First-principles data

Within GGA-PBEsol, HfZr$_2$VN$_4$ (#47) is found to have a net spin moment of 0.1 μB per atom. Within HSE, ZnLa3O (Pm-3m) is found to have a formation energy of -1.3 eV atom⁻¹.